DFT results

* Pd8PtSb2 [Immm]: r²SCAN mean Bader charge (Pd) -0.13 e, mean Bader charge (Pt) -0.31 e, mean Bader charge (Sb) 0.69 e
* monoclinic BaAu2As2 (barium gold arsenide) [C2/m, No. 12]: r²SCAN mean Bader charge (Ba) 1.40 e, mean Bader charge (Au) -0.44 e, mean Bader charge (As) -0.26 e
* SrAgGaF6 [P-31c]: r²SCAN mean Bader charge (Ag) 0.81 e, mean Bader charge (Sr) 1.75 e, mean Bader charge (Ga) 2.18 e, mean Bader charge (F) -0.79 e
* VWCrRh9 [R3m]: r²SCAN mean Bader charge (V) 1.30 e, mean Bader charge (W) 1.10 e, mean Bader charge (Cr) 1.01 e, mean Bader charge (Rh) -0.38 e
* tetragonal La2Pt3AlGe4 (lanthanum platinum aluminum germanide) [P-4m2, No. 115]: r²SCAN mean Bader charge (La) 1.61 e, mean Bader charge (Pt) -1.30 e, mean Bader charge (Al) 1.51 e, mean Bader charge (Ge) -0.21 e
* orthorhombic AcPS [Pnma, No. 62]: r2SCAN+rVV10 mean Bader charge (Ac) 1.98 e, mean Bader charge (P) -0.61 e, mean Bader charge (S) -1.37 e
* V2RhIr [Amm2]: r²SCAN mean Bader charge (V) 1.13 e, mean Bader charge (Rh) -0.93 e, mean Bader charge (Ir) -1.33 e
* tetragonal BaCoRuGe2 (barium cobalt ruthenium germanide) [I-4m2, No. 119]: r²SCAN mean Bader charge (Ba) 1.28 e, mean Bader charge (Co) -0.12 e, mean Bader charge (Ru) -0.52 e, mean Bader charge (Ge) -0.32 e
* monoclinic C8H7NO3S [P2_1/m, No. 11]: r2SCAN+rVV10 mean Bader charge (C) 0.20 e, mean Bader charge (H) 0.10 e, mean Bader charge (O) -1.31 e, mean Bader charge (N) -1.43 e, mean Bader charge (S) 3.11 e
* orthorhombic YRu2Ge3 (yttrium ruthenium germanide) [Cmcm, No. 63]: r²SCAN mean Bader charge (Y) 1.72 e, mean Bader charge (Ru) -0.53 e, mean Bader charge (Ge) -0.22 e
* monoclinic HfZr2Pd4As4 (hafnium zirconium palladium arsenide) [Pm, No. 6]: r²SCAN mean Bader charge (Hf) 1.73 e, mean Bader charge (Zr) 1.69 e, mean Bader charge (Pd) -0.46 e, mean Bader charge (As) -0.82 e
* La4As3 [I-43d]: r2SCAN+rVV10 mean Bader charge (La) 1.34 e, mean Bader charge (As) -1.79 e